r2SCAN with HSE06 band edges gives P_Ga in In3GaP4 (P-43m, No. 215) (in the growth regime where the defect forms most readily) a formation energy with the Fermi level at midgap of 1.59 eV.
r2SCAN with HSE06 band edges gives In_Cd in CdSnF6 (R-3, No. 148) (in the growth regime where the defect forms most readily) (remark: further charges may be stable) a formation energy with the Fermi level at midgap of -1.56 eV.
r2SCAN+rVV10 with HSE06 band edges gives Sn_Sb in CsK2Sb (Fm-3m, No. 225) (in the growth regime where the defect forms most readily) a formation energy with the Fermi level at midgap of 0.42 eV.
r2SCAN+rVV10 with HSE06 band edges gives Bi_i in BiSb3Te6 (R-3m, No. 166) (in the growth regime where the defect forms most readily) (remark: further charges may be stable) a formation energy with the Fermi level at midgap of 1.96 eV.
r2SCAN with HSE06 band edges predicts that P_As in CaGa2As2 (R-3m, No. 166) (in the growth regime where the defect forms most readily) has a formation energy with the Fermi level at midgap of 0.05 eV.
r2SCAN+rVV10 with HSE06 band edges gives Nd_Zn in defect chalcopyrite ZnGa2Te4 (in the growth regime where the defect forms most readily) a formation energy with the Fermi level at midgap of 2.04 eV.
r2SCAN+rVV10 with HSE06 band edges predicts that Mg on Al's site in InAl2Sb3 (Cc) (site 4a at 0.0 0.25 0.5, in the growth that favours it most) has a formation energy with the Fermi level at midgap of 0.11 eV.
r2SCAN with HSE06 band edges gives O_i in In7GaO12 (C2/c, No. 15) (in the growth regime where the defect forms most readily) (remark: further charges may be stable) a formation energy with the Fermi level at midgap of 2.77 eV.
r2SCAN+rVV10 with HSE06 band edges predicts that Al_Si in Na2SiO2(OH)2·4H2O (P-1, No. 2) (in the growth regime where the defect forms most readily) (remark: further charges may be stable) has a formation energy with the Fermi level at midgap of 0.99 eV.
r2SCAN with HSE06 band edges predicts that V_Mg in kesterite Cu2MgSnSe4 (in the growth regime where the defect forms most readily) (remark: further charges may be stable) has a formation energy with the Fermi level at midgap of 1.28 eV.
r2SCAN with HSE06 band edges predicts that Al_Si in SrY2Si3O10 (P-1, No. 2) (2i site, fractional coordinates 0.17, 0.86, 0.33, growth regime where this defect forms most readily) (remark: further charges may be stable) has a formation energy with the Fermi level at midgap of -0.18 eV.
r2SCAN+rVV10 with HSE06 band edges gives Te_i in W3Te2Se4 (P-6m2, No. 187) (in the growth regime where the defect forms most readily) (remark: further charges may be stable) a formation energy with the Fermi level at midgap of 1.65 eV.